Computed values

Within PBEsol + Landauer transport, the N-terminated rock-salt TaN(111) / C11b MoSi2(110) junction (from bottom to top, interface supercell of 7:3 surface cells, strain no more than 2.6%, close-packed rows 19° off those of the crystal before) (remark: the same calculation in r2SCAN missed its lab check on sharp joins of pure metals; an idealized interface; a layer is distorted or partly rebuilt; this functional has a lower form; sensitive to the cell, as the crystal has few channels) is found to have a RA of 22.0 fΩ m².

the fcc Ag bicrystal boundary of Σ3 asymmetric tilt type, (55-7)∥(-1-13), tilt axis [1-10] was studied in r²SCAN + Landauer transport (remark: this method missed its lab check; may depend on the cell's size), where its RA equals 0.0986 fΩ m², its mean electron reflectance with the (55-7) grain as the incident side equals 7.54 %, its mean electron reflectance with the (-1-13) grain as the incident side equals 8.23 % and its specific Landauer conductance (per unit area) equals 0.7999 ×10¹⁵ S/m².

Within LAK + Landauer transport, the [1-100] symmetric tilt grain boundary with boundary plane (22-43) in hcp Hf (remark: the same calculation in r2SCAN missed its lab check) is found to have a RA of 2.93 fΩ m², an average electron reflection coefficient of 60.0 % and a specific Landauer conductance (per unit area) of 0.2046 ×10¹⁵ S/m².